We ran PET-OMAD-S (machine-learned potential) on PdCuNaH$_4$ (#119) and found that its lowest ω$_{opt}$(Γ) (< 0 if imaginary) is -538.4 cm-1.

When Al$_2$GaSc$_3$N$_6$ (#8) is calculated with PET-OMAD-S (machine-learned potential), the lowest ω$_{opt}$(Γ) (< 0 if imaginary) is 123.9 cm-1.

When Sn$_4$CuPd$_3$ (#164) is calculated with DFT-PBE, the lowest ω$_{opt}$(Γ) (< 0 if imaginary) is 62.29 cm-1.

We ran r2SCAN+rVV10 on ordered In$_{0.5}$Ga$_{0.5}$Se (#186) and found that its lowest ω$_{opt}$(Γ) (< 0 if imaginary) is 17.97 cm-1.

When WMoCuAl5 (P4/mmm) is calculated with SevenNet-l3i5 (machine-learned potential), the lowest ω$_{opt}$(Γ) (< 0 if imaginary) is 91.20 cm-1.

We ran SevenNet-l3i5 (machine-learned potential) on ZnSiO$_3$ (#31) and found that its lowest ω$_{opt}$(Γ) (< 0 if imaginary) is -53.94 cm-1.

When Al$_3$PAs$_2$ (#156) (under 1 GPa pressure) is calculated with DFT-PBEsol, the lowest ω$_{opt}$(Γ) (< 0 if imaginary) is 63.96 cm-1 and the orientationally averaged electronic relative permittivity ε$_r$,∞ is 9.057.

We ran PET-OMat-S (machine-learned potential) on Ni$_2$Pd (#194) and found that its lowest ω$_{opt}$(Γ) (< 0 if imaginary) is -63.12 cm-1.